Calculated properties

Mo_Si near the a-SiO2/monolayer MoS2 interface (5.3 Å into the amorphous SiO2 from interface 2, at a site bonded to 4 O) was studied in HSE06+D3(BJ) (remark: one site in one model; this method missed its lab check), where its Fermi-contact term A_iso for Mo-95, atom of highest spin density, q = +1 equals 97.6 MHz.
Mo_Al near the a-Al2O3/monolayer MoS2 interface (2.3 Å into the amorphous Al2O3 from interface 1, at a site bonded to 4 O) was studied in HSE06+D3(BJ) (remark: one site in one model; this method missed its lab check), where its Fermi-contact term A_iso for Mo-95, atom of highest spin density, q = +2 equals 116.6 MHz.